compound & case & method & result \\
\hline
the transition state of the gas-phase ligand exchange NiCl2 + SiH2I2 → NiClI + SiH2ClI & triplet path & ωB97X-D3(BJ) & length of the forming Si–Cl bond 2.28 Å; Mayer bond order of the incipient Si···Cl bond 0.75 \\
prereaction complex for gas-phase formation of Mo(SiH$_{2}$Cl)(C$_{6}$H$_{6}$)Cl(CO)$_{2}$ from Mo(C$_{6}$H$_{6}$)(CO)$_{2}$ and SiH$_{2}$Cl$_{2}$ by oxidative addition (OA) & total electron spin 0 & ωB97X-D3(BJ) & scissile Si–Cl bond distance 2.10 Å; Si-Cl Mayer bond order (bond broken by the reaction) 1.05; r_Mo–Si (bond formed during the reaction) 2.42 Å; bond order (Mayer) of the Mo–Si bond formed on going from reactants to products 0.83; r_Mo–Cl (bond formed during the reaction) 3.73 Å; bond order (Mayer) of the Mo–Cl bond formed on going from reactants to products 0.04 \\